Computed values

BiAlBr$_6$ in R3, no. 146 (temperature: 300, bands: hse06, carriers: holes, doping: 19) was studied in derived from HSE06 and from r²SCAN's bands fitted to HSE06's (with spin-orbit coupling), where its computed E$_g$ (with SOC) equals 2.98 eV.

Within DFT-HSE06, Cu$_3$AuB$_4$Se$_8$ in P-4, no. 81 is found to have a computed E$_g$ (with SOC) of 2.41 eV.

Within derived from HSE06 and from r²SCAN's bands fitted to HSE06's (with spin-orbit coupling), Be2GeO4 in I-42d (temperature: 300, bands: hse06, carriers: electrons, doping: 19) is found to have a computed E$_g$ (with SOC) of 6.01 eV.

Li2HgSnTe4 (lithium mercury tin telluride) in I-42m, no. 121 was studied in r²SCAN's bands with HSE06's correction to the gap (with spin-orbit coupling), where its computed E$_g$ (with SOC) equals 1.02 eV.

Within derived from HSE06 and from r²SCAN's bands fitted to HSE06's (with spin-orbit coupling), CsLuCdTe3 in Cmcm (temperature: 300, bands: hse06, carriers: electrons, doping: 19) is found to have a computed E$_g$ (with SOC) of 1.92 eV.

Within derived from HSE06 and from r²SCAN's bands with HSE06's correction to the gap (with spin-orbit coupling), MgZnTe2 in I-42d (temperature: 300, carriers: electrons, doping: 19) is found to have a computed E$_g$ (with SOC) of 2.54 eV.

Within r²SCAN's bands with HSE06's correction to the gap (with spin-orbit coupling), half-Heusler ScPtSb is found to have a computed E$_g$ (with SOC) of 0.79 eV.

RbK3Nb3SbO12 in Cm was studied in DFT-HSE06, where its computed E$_g$ (with SOC) equals 3.55 eV.